Simulation summary

[PBE+D3(BJ)] SnPtSe4 [C2/m]: unit cell dimension a = 12.73 angstrom, b-axis lattice constant = 3.812 angstrom, c-axis lattice parameter = 6.581 angstrom, calculated density = 7.612 g/cc, avg. NN distance rNN = 2.564 angstrom, β (conventional cell) = 120.6 deg